Simulation summary

The removal of one surface atom as NH3(g) on AlN(10-10), with one OH on each top Al and one H on each top N, after adsorbing 2.2 HF per nm² (0.93 nm² cell) was studied in r2SCAN+rVV10 (remark: not checked against measurements; a rebuilt layer, which a real surface needn't reach; an upper bound; the starting surface has a lower form), where its energy cost of removal at the easiest site found, with any ligands abstracted from the surface equals 0.37 eV.
The removal of one surface atom as W(g) on H-adsorbed W(110) (θ = 3.5 H/nm², initially adsorbate-free surface) (0.85 nm² cell) was studied in rev-vdW-DF2//r2SCAN+rVV10 (remark: not checked against measurements; an upper bound), where its energy cost of removal at the easiest site found, with any ligands abstracted from the surface equals 10.48 eV.
The removal of one surface atom as ZnF2(g) on initially clean wurtzite ZnO (10-10) with 6.0 O per nm² replaced by F at 2 F per O (1.34 nm² cell) was studied in rev-vdW-DF2//r2SCAN+rVV10 (remark: not checked against measurements; an upper bound), where its energy cost of removal at the easiest site found, with any ligands abstracted from the surface equals 3.38 eV.
The removal of one surface atom as SiBr(g) on initially unpassivated, dimerized silicon (100) in the buckled p(2×2) structure, after taking up 1.7 HBr per nm² by adsorption (1.18 nm² cell) was studied in r2SCAN+rVV10 (remark: not checked against measurements; an upper bound), where its energy cost of removal at the easiest site found, with any ligands abstracted from the surface equals 6.24 eV.